First-principles data

Sc3SiS2 (001) (Immm) / RPBE (remark: on (001), N next to Sc, H to Sc and Si) / RPBE activation energy for NH3 dissociation from the gas phase: 0.54 eV / DFT-RPBE NH3 dissociation barrier relative to the adsorbed molecule: 1.15 eV / RPBE transition-state energy for NH3 dissociation: 0.54 eV / E_ads(dissociated NH3, adjacent fragments, RPBE): 0.17 eV